DFT results

MgZrNi4 in No. 216 was studied in SevenNet-l3i5 (machine-learned potential), where its shear modulus (Hill average) equals 53.48 GPa, its Young's modulus (Hill average) equals 145.1 GPa, its elastic constant C11 equals 223.4 GPa, its elastic constant C12 equals 142.1 GPa, its elastic constant C44 equals 64.26 GPa and its Poisson's ratio (Hill average) equals 0.357. Within SevenNet-0 (machine-learned potential), Cu8Ga in No. 139 is found to have a shear modulus (Hill average) of 29.24 GPa, a Young's modulus (Hill average) of 81.55 GPa, an elastic constant C11 of 177.9 GPa, an elastic constant C12 of 92.73 GPa, an elastic constant C13 of 116.3 GPa and an elastic constant C33 of 152.6 GPa. Ti5C4N in No. 71 was studied in MACE-MPA-0 (machine-learned potential), where its shear modulus (Hill average) equals 205.9 GPa, its Young's modulus (Hill average) equals 497.4 GPa, its Poisson's ratio (Hill average) equals 0.208, its longitudinal speed of sound in a polycrystal equals 10.59 km/s, its transverse speed of sound in a polycrystal equals 6.431 km/s and its elastic Debye temperature equals 980.2 K. Rh3Co4Ag in No. 8 was studied in PET-OMat-S (machine-learned potential), where its shear modulus (Hill average) equals 73.49 GPa, its Young's modulus (Hill average) equals 194.0 GPa, its Poisson's ratio (Hill average) equals 0.320, its longitudinal speed of sound in a polycrystal equals 5.179 km/s, its transverse speed of sound in a polycrystal equals 2.663 km/s and its elastic Debye temperature equals 377.0 K. Within SevenNet-0 (machine-learned potential), Pb2SnS3 in No. 71 (relaxed from Immm) is found to have a shear modulus (Hill average) of 21.04 GPa, a Young's modulus (Hill average) of 55.31 GPa, a Poisson's ratio (Hill average) of 0.315, a longitudinal speed of sound in a polycrystal of 3.432 km/s, a transverse speed of sound in a polycrystal of 1.785 km/s and an elastic Debye temperature of 199.8 K. Within DFT-PBEsol, In4GaP4Sb in Imm2 is found to have a shear modulus (Hill average) of 29.63 GPa, a Young's modulus (Hill average) of 76.78 GPa, a Poisson's ratio (Hill average) of 0.295, a Vickers hardness (empirical estimate) of 4.475 GPa, a longitudinal speed of sound in a polycrystal of 4.533 km/s and a transverse speed of sound in a polycrystal of 2.442 km/s. Within PET-OMat-S (machine-learned potential), Nb6W in No. 12 is found to have a shear modulus (Hill average) of 13.55 GPa, a Young's modulus (Hill average) of 39.66 GPa, a Poisson's ratio (Hill average) of 0.464, a longitudinal speed of sound in a polycrystal of 4.524 km/s, a transverse speed of sound in a polycrystal of 1.176 km/s and an elastic Debye temperature of 152.6 K. Within EAM (force field), Zr2PdNi3Al2 in No. 156 is found to have a shear modulus (Hill average) of 19.55 GPa, a Young's modulus (Hill average) of 55.49 GPa, an elastic constant C11 of 132.0 GPa, an elastic constant C12 of 115.4 GPa, an elastic constant C13 of 88.15 GPa and an elastic constant C33 of 188.6 GPa. Y2PdAu3Ga4 in No. 115 was studied in PET-OMat-S (machine-learned potential), where its shear modulus (Hill average) equals 23.36 GPa, its Young's modulus (Hill average) equals 64.73 GPa, its elastic constant C11 equals 108.0 GPa, its elastic constant C12 equals 80.47 GPa, its elastic constant C13 equals 87.54 GPa and its elastic constant C33 equals 132.1 GPa. WPt5 in No. 123 was studied in DFT-r2SCAN, where its shear modulus (Hill average) equals 83.20 GPa, its Young's modulus (Hill average) equals 226.8 GPa, its elastic constant C11 equals 444.6 GPa, its elastic constant C12 equals 152.3 GPa, its elastic constant C13 equals 228.4 GPa and its elastic constant C33 equals 380.2 GPa. Within MACE-MPA-0 (machine-learned potential), Mg5Pt6Al in Immm is found to have a shear modulus (Hill average) of 55.28 GPa, a Young's modulus (Hill average) of 145.2 GPa, a Poisson's ratio (Hill average) of 0.313, a longitudinal speed of sound in a polycrystal of 4.167 km/s, a transverse speed of sound in a polycrystal of 2.173 km/s and an elastic Debye temperature of 289.7 K. Within PET-OMat-S (machine-learned potential), AlCoF6 in No. 148 is found to have a shear modulus (Hill average) of 39.45 GPa, a Young's modulus (Hill average) of 85.53 GPa, an elastic constant C11 of 80.79 GPa, an elastic constant C12 of -18.43 GPa, an elastic constant C13 of 26.95 GPa and an elastic constant C33 of 105.6 GPa.